First-principles data

1. amorphous InGaZnO4 cooled from the melt at 270 K/ps, Zn atom (bonded to 4 O; 3.92 Å from the defect) at an O vacancy (charge 0; the missing O was bonded to 1 In, 2 Ga and 1 Zn; nearest metals Ga at 1.5 Å, Zn at 1.7 Å, Ga at 2.4 Å, In at 2.5 Å and In at 3.5 Å): r2SCAN meta-GGA (remark: such values missed their lab check; a learned potential made the glass) zinc-67 quadrupolar coupling C_Q -13.0 MHz, quadrupole asymmetry parameter η 0.32